Calculations on ZnCuSi (P-62m) with SevenNet-0 (machine-learned potential) (remark: without LO-TO splitting) yield an ω_max(Γ) of 302 cm-1.

Calculations on Si₃GeSn₂ (I-4m2) (at 2 GPa) with SevenNet-l3i5 (machine-learned potential) (remark: without LO-TO splitting) yield an ω_max(Γ) of 342 cm-1.